1. Ag₂₄RuP₇Te₃₂ in P1: r2SCAN+rVV10 net magnetic moment 0.05 μB/atom
2. Rb2SbBr5 in I4mm: r2SCAN+rVV10 calculated band gap 2.83 eV
3. Hf2ZrSi2 in P4/mbm: r2SCAN meta-GGA elongation of the equilibrium shape 1, flatness of the equilibrium shape 1.03, share of the equilibrium shape on its main form of face 45 %, mean surface energy of the equilibrium shape 2.102 J/m², formation energy of a 5 nm particle -0.555 eV per atom, sphericity of the equilibrium shape 0.96
4. InGaSiTeSe in P3m1: r2SCAN meta-GGA volume 28.8 Å³/atom
5. GaNbO3 in C2/m: HSE06 hybrid DFT calculated least direct gap 2.63 eV, calculated band gap with spin-orbit coupling 2.41 eV
6. IST (In₃SbTe₂) in Immm: r2SCAN+rVV10 (remark: 64% if the elements aren't told apart) share of the equilibrium shape on its main form of face 50 %
7. CsScS₂ in R3̄m: r2SCAN+rVV10 volume 25.5 Å³/atom
8. Fe₅Ga₃ (2 2 1) surface in Cmmm: r2SCAN meta-GGA work function 4.65 eV
9. Sc₅C in R3̄m: r2SCAN+rVV10 (remark: the magnetic order is undecided) largest atomic moment 0.66 μB, magnetisation 0.21 T, size of the spin polarisation at Fermi level 6 %, lead of parallel spins over the best other order 2 meV per magnetic atom
10. FeNi₂ in Immm: r2SCAN meta-GGA formation energy -0.08 eV/atom
11. K₃AsSe₃ in P2₁3: r2SCAN meta-GGA net magnetic moment 0.00 μB/atom
12. SrRh₂P₂ in I4/mmm: r2SCAN meta-GGA net magnetic moment 0.00 μB/atom
13. V₅Al₂C₃ in R3̄m, compare: mixture: RPBE volume in RPBE 11.63 Å³ per atom, formation energy in RPBE -0.504 eV per atom
14. Ra₂Mg(PO₄)₂ in P2₁/c: r2SCAN meta-GGA formation energy -3.01 eV/atom
15. Mg2CdS3 in Cc, neutral Cd vacancy, Cd-rich: r2SCAN+rVV10 formation energy 4.88 eV
16. Cu2MgSnTe4 in I-42m: an optimally tuned hybrid (PBE-based) tuned share of exact exchange at short range 32.7 %, spread of the Wannier function that it's tuned on 3.06 Å²
17. SnNbO4 in C2/c: r2SCAN meta-GGA shear modulus 63 GPa, Young's modulus 159 GPa
18. BaSb2Se4 in P21/c: HSE06 hybrid DFT calculated least direct gap 1.93 eV, calculated band gap with spin-orbit coupling 1.66 eV
19. Tm5In3 in P63/mcm: r2SCAN meta-GGA (remark: 4f moments left out) net magnetic moment 0.00 μB/atom
20. Ag₂InGaO₄ in P3̄m1: r2SCAN meta-GGA electrons' distance to the next band at their edge 1.85 eV, holes' least distance to the next band, among the states near their edge 0.00 eV, hole mass in the lightest direction 1.63 mₑ, hole mass in the heaviest direction 2.77 mₑ, distance from the holes' edge to the other spin's 0.00 eV, holes' distance to the next band at their edge 0.44 eV
21. MgB₉N in R3̄m, interstitial Al (Alᵢ): the study of a defect (r2SCAN, against HSE06's band edges) defect's formation energy in mid-gap, under the growth that favours it 4.31 eV, interstitial's formation energy in mid-gap, from its element 4.28 eV
22. CuScTe₂ in C2/m: r2SCAN+rVV10 density 6.04 g/cm³, energy above competing phases 14 meV/atom, cohesive energy 4.25 eV/atom
23. TiSeCl in P2₁/m: r2SCAN+rVV10 volume 21.9 Å³/atom
24. Li₈Cd in I4/mmm: r2SCAN meta-GGA formation energy -0.08 eV/atom